Calculations on gaseous TiEt (name: ethyltitanium) with ωB97M-V//ωB97X-D3(BJ) (remark: not checked against measurements) yield a vertical ionization energy of 6.18 eV, an adiabatic ionization energy (the cation is rearranged) of 5.86 eV, a vertical electron affinity of 0.71 eV, an adiabatic electron affinity of 0.76 eV and an anion vertical detachment energy of 0.76 eV.

Calculations on gaseous AlMe2(OH) (name: hydroxodimethylaluminium) with B2GP-PLYP-D3(BJ)//ωB97X-D3(BJ) (remark: not checked against measurements) yield a vertical ionization energy of 9.93 eV and an adiabatic ionization energy of 9.12 eV.

Calculations on gaseous GaCl2(OSiH3) (name: dichloro(siloxo)gallium) with PBE0-D3(BJ)//ωB97X-D3(BJ) (remark: not checked against measurements) yield a vertical ionization energy of 11.00 eV, an adiabatic ionization energy of 10.06 eV, a vertical electron affinity of 0.46 eV, an adiabatic electron affinity of 1.82 eV and an anion vertical detachment energy of 3.22 eV.

With r2SCAN-D4//ωB97X-D3(BJ), we obtain for gaseous Ir(MeCp)2 (name: bis(methylcyclopentadienyl)iridium) (remark: not checked against measurements) a vertical ionization energy of 4.41 eV, an adiabatic ionization energy of 3.91 eV, an adiabatic electron affinity of 0.45 eV and an anion vertical detachment energy of 1.19 eV.

Calculations on gaseous GaCl3(NH3) (name: amminetrichlorogallium) with CCSD(T)//ωB97X-D3(BJ) (remark: not checked against measurements) yield a vertical ionization energy of 11.18 eV, an adiabatic ionization energy of 10.37 eV, a vertical electron affinity of 0.31 eV, an adiabatic electron affinity (the anion is in loosely held pieces) of 0.80 eV and an anion vertical detachment energy (the anion is in loosely held pieces) of 3.46 eV.

Calculations on gaseous BMe2(OMe) (name: methoxydimethylborane) with PBE0-D3(BJ)//ωB97X-D3(BJ) (remark: not checked against measurements) yield a vertical ionization energy of 10.15 eV and an adiabatic ionization energy of 9.39 eV.

Calculations on gaseous OsF4 (name: osmium tetrafluoride) with B2GP-PLYP-D3(BJ)//ωB97X-D3(BJ) (remark: not checked against measurements; a ground state's spin is unsure) yield a vertical ionization energy of 11.43 eV, an adiabatic ionization energy of 11.13 eV, a vertical electron affinity of 3.92 eV and an adiabatic electron affinity of 4.02 eV.

With PBE0-D3(BJ)//ωB97X-D3(BJ), we obtain for gaseous Pd(allyl)(OH) (name: (allyl)(hydroxo)palladium) (remark: not checked against measurements) a vertical ionization energy of 8.35 eV, an adiabatic ionization energy of 8.17 eV, a vertical electron affinity of 0.44 eV, an adiabatic electron affinity of 0.95 eV and an anion vertical detachment energy of 1.30 eV.

With r2SCAN-D4//ωB97X-D3(BJ), we obtain for gaseous MoCl(CO)5 (name: pentacarbonylchloromolybdenum) (remark: not checked against measurements) a vertical ionization energy of 8.28 eV, an adiabatic ionization energy of 8.09 eV, a vertical electron affinity of 3.22 eV, an adiabatic electron affinity of 3.59 eV and an anion vertical detachment energy of 3.78 eV.

Calculations on gaseous ICl3 (name: iodine trichloride) with B2GP-PLYP-D3(BJ)//ωB97X-D3(BJ) (remark: not checked against measurements) yield a vertical ionization energy of 10.17 eV, an adiabatic ionization energy (the cation is rearranged) of 9.53 eV, a vertical electron affinity of 2.47 eV, an adiabatic electron affinity of 3.77 eV and an anion vertical detachment energy of 4.46 eV.

Calculations on gaseous Fe(NO) (name: nitrosyliron) with r2SCAN-D4//ωB97X-D3(BJ) (remark: not checked against measurements; a ground state's spin is unsure) yield a vertical ionization energy of 7.34 eV, an adiabatic ionization energy of 7.17 eV, a vertical electron affinity of 1.26 eV and an adiabatic electron affinity of 1.29 eV.

With r2SCAN-D4//ωB97X-D3(BJ), we obtain for gaseous CF3CF=CH2 (name: 2,3,3,3-tetrafluoropropene) (remark: this method's mean absolute error is over its lab check's limit) a vertical ionization energy of 10.91 eV.

Calculations on gaseous Ir(SiH3)(CO)4 (name: tetracarbonyl(silyl)iridium) with ωB97M-V//ωB97X-D3(BJ) (remark: not checked against measurements) yield a vertical ionization energy of 9.02 eV, an adiabatic ionization energy of 7.79 eV, an adiabatic electron affinity of 0.86 eV and an anion vertical detachment energy of 1.99 eV.

Calculations on gaseous Ta(OMe) (name: methoxotantalum) with PBE0-D3(BJ)//ωB97X-D3(BJ) (remark: not checked against measurements) yield a vertical ionization energy of 6.41 eV, a vertical electron affinity of 0.36 eV, an adiabatic electron affinity of 0.42 eV and an anion vertical detachment energy of 0.55 eV.

Calculations on gaseous InBr (name: indium monobromide) with PBE0-D3(BJ)//ωB97X-D3(BJ) (remark: not checked against measurements) yield a vertical ionization energy of 9.15 eV, an adiabatic ionization energy of 9.14 eV, a vertical electron affinity of 0.48 eV, an adiabatic electron affinity of 0.60 eV and an anion vertical detachment energy of 0.65 eV.

With PBE0-D3(BJ)//ωB97X-D3(BJ), we obtain for gaseous BHBr2 (name: dibromoborane) a vertical ionization energy of 10.59 eV and an adiabatic ionization energy of 10.37 eV.

With PBE0-D3(BJ)//ωB97X-D3(BJ), we obtain for gaseous Sb(OMe) (name: methoxoantimony) (remark: not checked against measurements) a vertical ionization energy of 7.91 eV, an adiabatic ionization energy of 7.75 eV, a vertical electron affinity of 1.02 eV, an adiabatic electron affinity of 1.13 eV and an anion vertical detachment energy of 1.17 eV.

Calculations on gaseous TaMe4 (name: tetramethyltantalum) with CCSD(T)//ωB97X-D3(BJ) (remark: not checked against measurements; a structure keeps a stray imaginary mode) yield a vertical ionization energy of 6.09 eV, an adiabatic ionization energy of 5.74 eV, a vertical electron affinity of 0.03 eV and an adiabatic electron affinity of 0.24 eV.

Calculations on gaseous GaCl2(OSiMe3) (name: dichloro(trimethylsiloxo)gallium) with PBE0-D3(BJ)//ωB97X-D3(BJ) (remark: not checked against measurements) yield a vertical ionization energy of 10.03 eV, an adiabatic ionization energy of 9.16 eV, a vertical electron affinity of 0.28 eV, an adiabatic electron affinity of 1.67 eV and an anion vertical detachment energy of 3.18 eV.

With B2GP-PLYP-D3(BJ)//ωB97X-D3(BJ), we obtain for gaseous AlCl(OSiMe3) (name: chloro(trimethylsiloxo)aluminium) (remark: not checked against measurements) a vertical ionization energy of 8.39 eV, an adiabatic ionization energy (the cation is rearranged) of 6.80 eV, a vertical electron affinity of 1.41 eV, an adiabatic electron affinity of 1.97 eV and an anion vertical detachment energy of 2.54 eV.

Calculations on gaseous Re(OH) (name: hydroxorhenium) with B2GP-PLYP-D3(BJ)//ωB97X-D3(BJ) (remark: not checked against measurements) yield a vertical ionization energy of 7.85 eV, an adiabatic ionization energy of 7.80 eV, a vertical electron affinity of 0.48 eV, an adiabatic electron affinity of 0.68 eV and an anion vertical detachment energy of 1.05 eV.

With B2GP-PLYP-D3(BJ)//ωB97X-D3(BJ), we obtain for gaseous Ga(iPr) (name: isopropylgallium) a vertical ionization energy of 7.31 eV.

With PBE0-D3(BJ)//ωB97X-D3(BJ), we obtain for gaseous W(CO)3(PH3) (name: tricarbonyl(phosphine)tungsten) (remark: not checked against measurements) a vertical ionization energy of 7.70 eV, an adiabatic ionization energy of 7.56 eV, a vertical electron affinity of 1.42 eV, an adiabatic electron affinity of 1.56 eV and an anion vertical detachment energy of 1.62 eV.

Calculations on gaseous RuH(PF3) (name: hydrido(trifluorophosphine)ruthenium) with ωB97M-V//ωB97X-D3(BJ) (remark: not checked against measurements) yield a vertical ionization energy of 8.11 eV, an adiabatic ionization energy of 7.76 eV, an adiabatic electron affinity of 1.32 eV and an anion vertical detachment energy of 2.40 eV.

Calculations on gaseous Rh(NMe2)2 (name: bis(dimethylamido)rhodium) with r2SCAN-D4//ωB97X-D3(BJ) (remark: not checked against measurements) yield a vertical ionization energy of 6.64 eV and a vertical electron affinity of 0.93 eV.

Calculations on gaseous CHFBr2 (name: dibromofluoromethane) with PBE0-D3(BJ)//ωB97X-D3(BJ) yield a vertical ionization energy of 10.47 eV.

With CCSD(T)//ωB97X-D3(BJ), we obtain for gaseous V(OMe)2 (name: dimethoxovanadium) (remark: not checked against measurements) a vertical ionization energy of 7.30 eV and an adiabatic ionization energy of 7.13 eV.

Calculations on gaseous ICl2 (name: iodine dichloride) with CCSD(T)//ωB97X-D3(BJ) (remark: not checked against measurements) yield a vertical ionization energy of 9.93 eV, an adiabatic ionization energy of 8.87 eV, a vertical electron affinity of 3.59 eV, an adiabatic electron affinity of 4.47 eV and an anion vertical detachment energy of 4.58 eV.

Calculations on gaseous LaCl2Br (name: bromodichlorolanthanum) with CCSD(T)//ωB97X-D3(BJ) yield a vertical ionization energy of 10.64 eV.

Calculations on gaseous (SiH2O)3 (name: cyclotrisiloxane) with r2SCAN-D4//ωB97X-D3(BJ) (remark: this method's mean absolute error is over its lab check's limit) yield a vertical ionization energy of 9.83 eV.

With PBE0-D3(BJ)//ωB97X-D3(BJ), we obtain for gaseous InMe2(OPh) (name: dimethyl(phenoxo)indium) (remark: not checked against measurements) a vertical ionization energy of 7.56 eV, an adiabatic ionization energy of 7.04 eV, an adiabatic electron affinity of 0.94 eV and an anion vertical detachment energy of 1.86 eV.

Calculations on gaseous Al(OH) (name: hydroxoaluminium) with r2SCAN-D4//ωB97X-D3(BJ) (remark: not checked against measurements) yield a vertical ionization energy of 8.82 eV and an adiabatic ionization energy of 8.72 eV.